DFT results

- intermetallic Ti2HfZn (I4/mmm): r2SCAN+SOC density of states N(E) averaged over approximately E_F ± 0.2 eV 0.885 states/eV per atom, mean Fermi speed 2.207 10⁵ m/s
- intermetallic FeCu3 (P4/mmm): HSE06 bulk modulus B 118 GPa
- intermetallic TiIrZnAl (F-43m): AK13 CBM effective mass 1.27 mₑ
- L11 PtCu, +3% biaxial strain parallel to (11-20): HSE03 density of states N(E) averaged over approximately E_F ± 0.2 eV 0.332 states/eV per atom, mean Fermi speed 9.929 10⁵ m/s, ΔE vs. the undeformed cell 27.39 meV atom⁻¹, mean in-plane stress (negative in compression) 10.15 GPa
- PbGe2Cl6 (C2/m): DD-r2SCANH computed band gap 5.24 eV
- CdHg3Zn4Te8 (P3m1): PBEsol average volume per atom 31.1 A^3/atom
- CoSi2 (P4/mmm): HSE06 (remark: without LO-TO splitting) highest optical phonon frequency at Γ 560 1/cm
- LiMgGaO3 (Imm2): rSCAN (remark: doubtful: it includes the strain energy of another functional's geometry) ΔH_f -2.49 eV per atom
- CaC2-II (C2/c): rSCAN computed band gap 2.35 eV
- ordered Si0.5Sn0.5 (Pmma), +3.6% biaxial strain parallel to (001): mBJ (remark: doubtful: the gap is so narrow that the bands may be crossed or inverted) computed smallest direct gap 0.104 eV
- Pt2CuZn (Cmmm): PBEsol min. optical phonon freq. at Γ (imag. as negative) 28.91 1/cm, electron-phonon coupling constant λ 0.156, electron mean free path at 300 K 24.31 nm
- CsC2O2 (C2/m), +2.4% axial strain along [010] at fixed cross-section: HSE06 computed band gap 4.25 eV
- HgBe3S2Te2 (R3m): PBEsol (remark: without LO-TO splitting) highest optical phonon frequency at Γ 685 1/cm
- CaGa2Sb2O7 (R32): LDA average volume per atom 15.1 A^3/atom
- TiGe (Pnma): LDA average volume per atom 15.2 A^3/atom
- intermetallic Ta3CuAl2 (P2/m): r2SCAN+rVV10 density of states N(E) averaged over approximately E_F ± 0.2 eV 0.494 states/eV per atom
- titanium tantalum niobium carbide TiTaNbC3 (P4mm): PET-OMat-S (machine-learned potential) (remark: without LO-TO splitting) highest optical phonon frequency at Γ 658 1/cm
- ordered Sn0.5Si0.5P (I-42d): r2SCAN+SOC density of states N(E) averaged over approximately E_F ± 0.2 eV 0.123 states/eV per atom
- intermetallic Sc2ZrPd3 (P4/mmm): MACE-MPA-0 (machine-learned potential) min. optical phonon freq. at Γ (imag. as negative) 61.90 1/cm
- niobium oxide NbO (Pm-3m), uniaxial [111] strain of -1%: PET-MAD-S 1.6 (machine-learned potential) ΔE vs. the undeformed cell 0.828 meV atom⁻¹, σ_uniaxial (tensile > 0) -2.181 GPa
- MoRuIrO6 (P3m1), -0.5% biaxial strain in the (0001) plane: r2SCAN net magnetic moment μ 0.21 μ_B/atom
- CaAg3B (P-6m2): MACE-MPA-0 (machine-learned potential) average volume per atom 18.8 A^3/atom
- intermetallic Ti3Sn (Pm-3m): LDA density of states N(E) averaged over approximately E_F ± 0.4 eV 1.455 states/eV per atom
- calcium silver sulfide CaAg2S2 (P-3m1): M06 computed band gap 2.54 eV